perovskite BaZrO3 supercell of 8 formula units with 1 Zr vacancy and 2 O vacancies, min-energy config. found, stress = 0, SG Pm, axes apc ≤ bpc ≤ cpc / PBEsol on r²SCAN+rVV10 geometries (remark: not checked against measurements) / mean Ba Born charge Z* parallel to a: 2.77 e / mean Born effective charge Z*bb of Ba: 2.77 e / mean cc component of the Born effective charge tensor of Ba: 2.60 e / mean Zr Born charge Z* parallel to a: 5.38 e / mean Born effective charge Z*bb of Zr: 5.40 e / mean cc component of the Born effective charge tensor of Zr: 5.61 e